Ga₄Te₃ (Pnnm) was studied in r2SCAN+rVV10, where its ρ equals 5.95 g/cm3, its E_hull (compound itself excluded from the hull) equals 85 meV/atom and its cohesion energy equals 3.08 eV per atom.
Within r2SCAN, Lu3NiGa5 (P-62m) is found to have a ρ of 9.54 g/cm3, an E_hull (compound itself excluded from the hull) of -26 meV/atom, a cohesion energy of 4.23 eV per atom and a DOS at EF of 0.24 per eV per atom.
When Hf2Si (I4/mcm) is measured, the density is 11.7 g/cm³ (tetragonal, calculated from lattice constants). Within optB86b-vdW, Hf₂Si (I4/mcm) is found to have a ρ of 11.57 g/cm3, an E_hull (compound itself excluded from the hull) of -65 meV/atom and a DOS at EF of 0.43 per eV per atom.
Within r2SCAN+rVV10, La₃SiTe₂ (Fddd) is found to have a ρ of 5.91 g/cm3, an E_hull (compound itself excluded from the hull) of -17 meV/atom, a cohesion energy of 5.33 eV per atom and a DOS at EF of 0.38 per eV per atom.